Within DFT-r2SCAN, PaCe2O6 (Immm) is found to have a states at the Fermi level per eV per atom of its element (Ce 5d) of 0.019, a states at the Fermi level per eV per atom of its element (Ce 4f) of 2.22, a states at the Fermi level per eV per atom of its element (Pa 6d) of 0.012, a states at the Fermi level per eV per atom of its element (Pa 5f) of 0.084 and a states at the Fermi level per eV per atom of its element (O 2p) of 0.019.
AlZn3Sc2 (Fmmm) was studied in DFT-r2SCAN, where its states at the Fermi level per eV per atom of its element (Sc 3d) equals 1.06, its states at the Fermi level per eV per atom of its element (Zn 3d) equals 0.016 and its states at the Fermi level per eV per atom of its element (Al 3p) equals 0.34.
Sb3SeS3 (P-1) was studied in r2SCAN+rVV10, where its states at the Fermi level per eV per atom of its element (Sb 5s) equals 0.021, its states at the Fermi level per eV per atom of its element (Sb 5p) equals 0.18, its states at the Fermi level per eV per atom of its element (Se 4p) equals 0.14 and its states at the Fermi level per eV per atom of its element (S 3p) equals 0.088.
Within r2SCAN+rVV10, Au2Ca6NS (P21/c) is found to have a states at the Fermi level per eV per atom of its element (Ca 3d) of 0.52, a states at the Fermi level per eV per atom of its element (Au 5d) of 0.033, a states at the Fermi level per eV per atom of its element (N 2p) of 0.24 and a states at the Fermi level per eV per atom of its element (S 3p) of 0.13.
Zn4Au3CuLa2 (P-4m2) was studied in DFT-r2SCAN, where its states at the Fermi level per eV per atom of its element (La 5d) equals 1.54, its states at the Fermi level per eV per atom of its element (La 4f) equals 0.17, its states at the Fermi level per eV per atom of its element (Cu 3d) equals 0.10, its states at the Fermi level per eV per atom of its element (Au 5d) equals 0.074 and its states at the Fermi level per eV per atom of its element (Zn 3d) equals 0.010.
Within DFT-r2SCAN, GaNiSc2 (Fm-3m) is found to have a states at the Fermi level per eV per atom of its element (Sc 3d) of 0.54, a states at the Fermi level per eV per atom of its element (Ni 3d) of 0.53, a states at the Fermi level per eV per atom of its element (Ga 4s) of 0.018 and a states at the Fermi level per eV per atom of its element (Ga 4p) of 0.42.
Sn2GaSr2 (C2/m) was studied in DFT-r2SCAN, where its states at the Fermi level per eV per atom of its element (Sr 4d) equals 0.22, its states at the Fermi level per eV per atom of its element (Ga 4s) equals 0.048, its states at the Fermi level per eV per atom of its element (Ga 4p) equals 0.13, its states at the Fermi level per eV per atom of its element (Sn 5s) equals 0.022 and its states at the Fermi level per eV per atom of its element (Sn 5p) equals 0.24.
Within DFT-r2SCAN, Rh4MnSr2Ge3 (P-4m2) is found to have a states at the Fermi level per eV per atom of its element (Sr 4d) of 0.29, a states at the Fermi level per eV per atom of its element (Mn 3d) of 0.20, a states at the Fermi level per eV per atom of its element (Rh 4d) of 0.36, a states at the Fermi level per eV per atom of its element (Ge 4s) of 0.052 and a states at the Fermi level per eV per atom of its element (Ge 4p) of 0.34.
Within DFT-r2SCAN, ThCo5 (P6/mmm) is found to have a states at the Fermi level per eV per atom of its element (Th 6d) of 0.41, a states at the Fermi level per eV per atom of its element (Th 5f) of 0.19 and a states at the Fermi level per eV per atom of its element (Co 3d) of 0.89.
ZnVZr2 (P4/mmm) was studied in DFT-r2SCAN, where its states at the Fermi level per eV per atom of its element (Zr 4d) equals 0.40, its states at the Fermi level per eV per atom of its element (V 3d) equals 0.33 and its states at the Fermi level per eV per atom of its element (Zn 3d) equals 0.006.
Within DFT-r2SCAN, Mg3TiZn8 (P3m1) is found to have a states at the Fermi level per eV per atom of its element (Ti 3d) of 1.72 and a states at the Fermi level per eV per atom of its element (Zn 3d) of 0.008.
Within DFT-r2SCAN, ZrTi4S8 (R-3m) is found to have a states at the Fermi level per eV per atom of its element (Zr 4d) of 0.53, a states at the Fermi level per eV per atom of its element (Ti 3d) of 1.31 and a states at the Fermi level per eV per atom of its element (S 3p) of 0.10.
Within DFT-r2SCAN, Rh2Ni2ZrHf2As4 (Pm) is found to have a states at the Fermi level per eV per atom of its element (Hf 5d) of 0.62, a states at the Fermi level per eV per atom of its element (Zr 4d) of 0.81, a states at the Fermi level per eV per atom of its element (Ni 3d) of 0.61, a states at the Fermi level per eV per atom of its element (Rh 4d) of 1.00, a states at the Fermi level per eV per atom of its element (As 4s) of 0.020 and a states at the Fermi level per eV per atom of its element (As 4p) of 0.33.
Within DFT-r2SCAN, GaZn3Th (I4mm) is found to have a states at the Fermi level per eV per atom of its element (Th 6d) of 0.73, a states at the Fermi level per eV per atom of its element (Th 5f) of 0.21, a states at the Fermi level per eV per atom of its element (Zn 3d) of 0.009, a states at the Fermi level per eV per atom of its element (Ga 4s) of 0.021 and a states at the Fermi level per eV per atom of its element (Ga 4p) of 0.16.
V2MnRu (Fm-3m) was studied in DFT-r2SCAN, where its states at the Fermi level per eV per atom of its element (V 3d) equals 0.76, its states at the Fermi level per eV per atom of its element (Mn 3d) equals 0.55 and its states at the Fermi level per eV per atom of its element (Ru 4d) equals 0.59.
CrFeNi (I4mm) was studied in DFT-r2SCAN, where its states at the Fermi level per eV per atom of its element (Cr 3d) equals 0.36, its states at the Fermi level per eV per atom of its element (Fe 3d) equals 0.045 and its states at the Fermi level per eV per atom of its element (Ni 3d) equals 0.49.